{"formula": "NiAl", "sg": "No. 12", "xc": "LDA (VWN)", "density of states within about 0.2 eV of the Fermi level [states/eV per atom]": 0.514}
{"formula": "Ni2OS", "sg": "No. 156", "xc": "DFT-PBE", "density of states within about 0.2 eV of the Fermi level [states/eV per atom]": 1.029, "mean Fermi velocity [10⁵ m/s]": 2.853}
{"formula": "SnSi6C3", "sg": "No. 8", "case": "+3.6% shear strain between [100] and [010]", "xc": "GFN1-xTB (tight binding)", "density of states within about 0.2 eV of the Fermi level [states/eV per atom]": 0.248}
{"formula": "TaVC2", "sg": "No. 187", "xc": "RPBE", "density of states within about 0.2 eV of the Fermi level [states/eV per atom]": 0.485}
{"formula": "MgSnAs2", "sg": "No. 160", "case": "+1.5% uniaxial strain along [0001]", "xc": "DFT-PBE", "remark": "doubtful", "density of states within about 0.2 eV of the Fermi level [states/eV per atom]": 0.083}
{"formula": "Cr2AsBr2I", "sg": "No. 25", "xc": "DFT (LDA)", "density of states within about 0.2 eV of the Fermi level [states/eV per atom]": 0.319, "spin polarisation near the Fermi level [%]": 94.72, "largest spin moment on one atom [μB]": 3.478}
{"formula": "Ga2InBi3", "sg": "P-3m1", "xc": "DFT-PBEsol", "density of states within about 0.2 eV of the Fermi level [states/eV per atom]": 0.500}
{"formula": "GaBAsSb", "sg": "Pmm2", "xc": "DFT-PBE", "remark": "doubtful", "density of states within about 0.2 eV of the Fermi level [states/eV per atom]": 0.058}
{"formula": "ReSSe", "case": "sheet", "xc": "WC", "density of states within about 0.2 eV of the Fermi level [states/eV per atom]": 0.299}
{"formula": "CdCePd", "sg": "No. 189", "xc": "DFT-PBEsol", "density of states within about 0.2 eV of the Fermi level [states/eV per atom]": 2.686, "spin polarisation near the Fermi level [%]": 56.53, "largest spin moment on one atom [μB]": 0.495}
{"formula": "Ru7Co", "sg": "No. 38", "case": "-1% uniaxial strain along [001]", "xc": "DFT-PBEsol", "density of states within about 0.2 eV of the Fermi level [states/eV per atom]": 0.944, "energy relative to the unstrained cell [meV/atom]": 2.021, "uniaxial stress, positive in tension [GPa]": -4.930}
{"formula": "BiVSe4", "sg": "No. 187", "xc": "DFT (LDA)", "density of states within about 0.2 eV of the Fermi level [states/eV per atom]": 0.700, "spin polarisation near the Fermi level [%]": -24.94, "largest spin moment on one atom [μB]": 0.759}
{"formula": "TiNbRu4IrAl3", "sg": "No. 38", "xc": "vdW-DF-cx", "density of states within about 0.2 eV of the Fermi level [states/eV per atom]": 0.389}
{"formula": "VTaAs2Br2", "case": "sheet", "xc": "DFT-PBE", "density of states within about 0.2 eV of the Fermi level [states/eV per atom]": 0.614, "spin polarisation near the Fermi level [%]": -30.41, "largest spin moment on one atom [μB]": 1.161}
{"formula": "TaRuCo2", "sg": "No. 123", "xc": "DFT-PBE", "density of states within about 0.2 eV of the Fermi level [states/eV per atom]": 1.063, "mean Fermi velocity [10⁵ m/s]": 3.127}
{"formula": "WSi2", "sg": "No. 191", "xc": "DFT (r2SCAN)", "density of states within about 0.2 eV of the Fermi level [states/eV per atom]": 0.407, "mean Fermi velocity [10⁵ m/s]": 8.626}